DFT results

Within r2SCAN, a pair made of substitutional F on the O site and the Y vacancy in C-type Y2O3 (net charge -2, on the yttrium lattice site with 6 Y–O bonds of 2.28 Å) is found to have a Bader charge on a single O atom at 2.6 Å from the defect centre of -1.42 e, a Bader charge on a single O atom at 2.7 Å from the defect centre of -1.42 e, a Bader charge on a single Y atom at 2.7 Å from the defect centre of 2.21 e, a Bader charge on a single Y atom at 2.8 Å from the defect centre of 2.19 e, a Bader charge on a single Y atom at 3.0 Å from the defect centre of 2.20 e and a q_Bader(O) averaged over 2 atoms 3.1 Å from the defect center of -1.42 e. Within r2SCAN, an excess oxygen atom in a-Ta4N5 (in one cell, at the highest saddle of the easiest endless path, with nearby atoms Ta 1.99, Ta 2.04, Ta 2.18, Ta 2.34 Å away) (remark: a learned potential made the glass) is found to have an atoms-in-molecules (AIM) net charge on the O atom of -1.26 e, an estimated partial volume per O atom of 17.9 Å3 and a Δr_max over all host atoms (found for N) of 1.59 angstrom. Within r2SCAN, Sb on Si's site in alpha-quartz SiO2 [P3221] (charge -1) is found to have a q_Bader(O) averaged over 2 atoms 2.0 Å from the defect center of -1.47 e, a q_Bader(O) averaged over 2 atoms 2.1 Å from the defect center of -1.50 e, a q_Bader(Si) averaged over 2 atoms 3.1 Å from the defect center of 3.20 e, a q_Bader(O) averaged over 2 atoms 3.3 Å from the defect center of -1.62 e, a q_Bader(Si) averaged over 2 atoms 3.3 Å from the defect center of 3.22 e and a q_Bader(O) averaged over 4 atoms 3.6 Å from the defect center of -1.62 e. Within r2SCAN, substitutional N on the O site in ordered Hf0.5Zr0.5O2 [Pc] (ferroelectric orthorhombic phase with alternating (001) planes of Hf and Zr, q = +3, at the O site neighboring 2 Zr at 2.04–2.16 Å and 1 Hf at 2.13 Å) is found to have a Bader charge on a single O atom at 1.9 Å from the defect centre of -0.92 e, a Bader charge on a single O atom at 2.0 Å from the defect centre of -0.88 e, a Bader charge on a single Zr atom at 2.1 Å from the defect centre of 2.60 e, a Bader charge on a single Hf atom at 2.2 Å from the defect centre of 2.59 e, a q_Bader(O) averaged over 4 atoms 2.7 Å from the defect center of -1.33 e and a Bader charge on a single O atom at 3.0 Å from the defect centre of -1.32 e.